According to DFT-r2SCAN, YPd2Al in P63/mmc (remark: metallic, and in good metals electrons carry most of the heat) has an electronic thermal conductivity by Wiedemann Franz at 300 K of 44 W/(m K), a bulk over shear modulus of 2.93, a longitudinal sound speed of 4.74 km/s, a transverse sound speed of 2.30 km/s, a mean sound speed of 2.58 km/s, a Debye temperature of 290 K and a minimum lattice thermal conductivity of 0.74 W/(m K).

At the DFT-r2SCAN level, tetragonal ordered Hf0.5Ti1.5P in I4mm, #107 (remark: metallic, and in good metals electrons carry most of the heat) shows an electronic thermal conductivity by Wiedemann Franz at 300 K of 35 W/(m K), a bulk over shear modulus of 1.80, a longitudinal sound speed of 6.40 km/s, a transverse sound speed of 3.61 km/s, a mean sound speed of 4.02 km/s, a Debye temperature of 481 K and a minimum lattice thermal conductivity of 1.2 W/(m K).

According to DFT-r2SCAN, Nb2Mo in I4/mmm (remark: metallic, and in good metals electrons carry most of the heat) has an electronic thermal conductivity by Wiedemann Franz at 300 K (PBEsol) of 89 W/(m K), a bulk over shear modulus of 3.77, a longitudinal sound speed of 5.49 km/s, a transverse sound speed of 2.43 km/s, a mean sound speed of 2.74 km/s, a Debye temperature of 317 K and a minimum lattice thermal conductivity of 0.87 W/(m K).

At the DFT-r2SCAN level, trigonal Hf3C2N in P-3m1, #164 (remark: metallic, and in good metals electrons carry most of the heat) shows an electronic thermal conductivity by Wiedemann Franz at 300 K of 72 W/(m K), a bulk over shear modulus of 1.27, a longitudinal sound speed of 6.35 km/s, a transverse sound speed of 3.93 km/s, a mean sound speed of 4.34 km/s, a Debye temperature of 561 K and a minimum lattice thermal conductivity of 1.5 W/(m K).

According to DFT-r2SCAN, orthorhombic Pr3Ni4Ge4 in Immm, #71 (remark: metallic, and in good metals electrons carry most of the heat) has an electronic thermal conductivity by Wiedemann Franz at 300 K of 13 W/(m K), a bulk over shear modulus of 2.47, a longitudinal sound speed of 4.69 km/s, a transverse sound speed of 2.41 km/s, a mean sound speed of 2.70 km/s, a Debye temperature of 302 K and a minimum lattice thermal conductivity of 0.75 W/(m K).

According to DFT-r2SCAN, Zr10Ga6N in P-31m (remark: metallic, and in good metals electrons carry most of the heat) has an electronic thermal conductivity by Wiedemann Franz at 300 K of 4.2 W/(m K), a bulk over shear modulus of 1.99, a longitudinal sound speed of 5.41 km/s, a transverse sound speed of 2.97 km/s, a mean sound speed of 3.31 km/s, a Debye temperature of 369 K and a minimum lattice thermal conductivity of 0.89 W/(m K).

According to DFT-r2SCAN, Pd5AlSi in P4/mmm (remark: metallic, and in good metals electrons carry most of the heat) has an electronic thermal conductivity by Wiedemann Franz at 300 K of 63 W/(m K), a bulk over shear modulus of 2.69, a longitudinal sound speed of 5.37 km/s, a transverse sound speed of 2.68 km/s, a mean sound speed of 3.00 km/s, a Debye temperature of 364 K and a minimum lattice thermal conductivity of 0.99 W/(m K).

According to DFT-r2SCAN, tetragonal VW2B2 in P4/mbm, #127 (remark: metallic, and in good metals electrons carry most of the heat) has an electronic thermal conductivity by Wiedemann Franz at 300 K of 39 W/(m K), a bulk over shear modulus of 1.46, a longitudinal sound speed of 6.87 km/s, a transverse sound speed of 4.11 km/s, a mean sound speed of 4.55 km/s, a Debye temperature of 612 K and a minimum lattice thermal conductivity of 1.7 W/(m K).

At the DFT-r2SCAN level, ZrTa2N in P4/nmm (remark: metallic, and in good metals electrons carry most of the heat) shows an electronic thermal conductivity by Wiedemann Franz at 300 K of 22 W/(m K), a bulk over shear modulus of 2.66, a longitudinal sound speed of 5.07 km/s, a transverse sound speed of 2.54 km/s, a mean sound speed of 2.85 km/s, a Debye temperature of 341 K and a minimum lattice thermal conductivity of 0.91 W/(m K).

According to DFT-r2SCAN, tetragonal MgZr4Rh in P4/mmm, #123 (remark: metallic, and in good metals electrons carry most of the heat) has an electronic thermal conductivity by Wiedemann Franz at 300 K of 16 W/(m K), a bulk over shear modulus of 2.48, a longitudinal sound speed of 4.60 km/s, a transverse sound speed of 2.35 km/s, a mean sound speed of 2.64 km/s, a Debye temperature of 283 K and a minimum lattice thermal conductivity of 0.67 W/(m K).

According to DFT-r2SCAN, NiAs-type titanium arsenide (remark: metallic, and in good metals electrons carry most of the heat) has an electronic thermal conductivity by Wiedemann Franz at 300 K of 22 W/(m K), a bulk over shear modulus of 1.72, a longitudinal sound speed of 6.19 km/s, a transverse sound speed of 3.54 km/s, a mean sound speed of 3.94 km/s, a Debye temperature of 450 K and a minimum lattice thermal conductivity of 1.1 W/(m K).

At the DFT-r2SCAN level, tetragonal Ti3Mo2Al in P4/mmm, #123 (remark: metallic, and in good metals electrons carry most of the heat) shows an electronic thermal conductivity by Wiedemann Franz at 300 K of 25 W/(m K), a bulk over shear modulus of 4.03, a longitudinal sound speed of 5.67 km/s, a transverse sound speed of 2.45 km/s, a mean sound speed of 2.77 km/s, a Debye temperature of 327 K and a minimum lattice thermal conductivity of 0.93 W/(m K).